DFT results

amorphous indium gallium zinc oxide with an atomic ratio of In:Ga:Zn = 2:1:2, Zn atom (bonded to 4 O at 1.86 to 2.02 Å), no defects, quench #7 / HSE06 on r2SCAN geometries (remark: such values missed their lab check; a learned potential made the glass) / ⁶⁷Zn quadrupole coupling constant (C_Q): 30.2 MHz